When a single gas-phase pair of neutral Kr and W atoms (lowest potential curve found, separated-atom asymptote set to zero) is calculated with scalar-relativistic LDA (remark: not checked against measurements; lacks spin-orbit coupling, which matters here), the E$_{int}$ at R = 3 Å is -0.106 eV and the E$_{int}$ at R = 3.25 Å is -0.123 eV. When a single gas-phase pair of neutral As and Re atoms (lowest-energy electronic solution found, interaction potential in units of the bare nucleus–nucleus Coulomb energy) is calculated with scalar-relativistic r²SCAN (remark: not checked against measurements; lacks spin-orbit coupling, which matters here), the ratio of the interatomic potential to the unscreened nuclear Coulomb repulsion at 1 Å is 0.00529, the ratio of the interatomic potential to the unscreened nuclear Coulomb repulsion at 1.1 Å is 0.00367, the ratio of the interatomic potential to the unscreened nuclear Coulomb repulsion at 1.2 Å is 0.00257, the ratio of the interatomic potential to the unscreened nuclear Coulomb repulsion at 1.3 Å is 0.00176, the ratio of the interatomic potential to the unscreened nuclear Coulomb repulsion at 1.4 Å is 0.00117 and the ratio of the interatomic potential to the unscreened nuclear Coulomb repulsion at 1.5 Å is 0.000724. When the band of the N-H stretch of hydrogen-bonded NH bonded to two Si (the higher in wavenumber of 2 such; one mode per cell) at the reacting site after the step N-H* + SiH2I2 → N-SiH2I* + HI on β-Si3N4(0001) with 6.0 NH2 and 6.0 NH per nm² (1.5 nm² cell) is calculated with r²SCAN+rVV10 (remark: such values missed their lab check in r2SCAN+rVV10; the product may have lower forms), the harmonic vibrational wavenumber ν̃ is 3314 1/cm and the harmonic freq. (deuterated, H → D) is 2421 1/cm. We ran CCSD(T)//ωB97X-D3(BJ) on gaseous GaH2Cl (name: chlorodihydridogallium) (remark: not checked against measurements) and found that its IE_ad is 10.76 eV, its vertical EA is 0.21 eV, its electron affinity E(optimized neutral) − E(optimized anion) is 0.70 eV and its anion VDE is 1.67 eV. We ran rev-vdW-DF2 on O diffusion from a deeper to a shallower site at Ni/Si-terminated NiSi(111) (axes b < a < c, 1.3 O atoms/nm², from its most stable site 2.15 to 4.3 Å deep to that up to 2.15 Å deep) (remark: not checked against measurements; a lower minimum on the inner side makes the barrier from there higher; the saddle leads to a state with a displaced host atom) and found that its overall energy barrier without zero-point correction is 0.66 eV. We ran r²SCAN on HSE06 geometries on $\mathrm{Au_{i}}$ in monoclinic hafnia (q = 0, S = 1/2, approximately C1 symmetry) (remark: this charge is never the stable one) and found that its integrated spin density summed over all Au sites is 0.28 electrons, its integrated spin density summed over all Hf sites is 0.17 electrons and its integrated spin density summed over all O sites is 0.55 electrons. When an O atom (bonded to 3 In; to 4 In without the defect; 2.63 Å from the defect) at interstitial H (charge -1; as a hydroxyl; nearest metals In at 2.6 Å, Zn at 2.6 Å, In at 2.7 Å, In at 2.8 Å and Zn at 2.9 Å) in In-Ga-Zn oxide (amorphous, 10:1:1 metal atomic ratio) is calculated with HSE06 on r²SCAN geometries (remark: such values missed their lab check; a learned potential made the glass; it may ionize in a larger cell; metals trap two of the electrons, and in HSE06 such forms are almost never as stable as charge +1), the ¹⁷O NMR quadrupolar coupling parameter C_Q is 5.28 MHz. We ran HSE06 on wurtzite AlN with 6.25% Zn on the cation sublattice compensated by V_N on 2.08% of N sites (stress-free, Al$_{45}$Zn$_3$N$_{47}$ SQS supercell, one configuration) (remark: the same calculation in r2SCAN+rVV10 missed its lab check) and found that its electromechanical coupling coefficient k_t² is 7.7 %.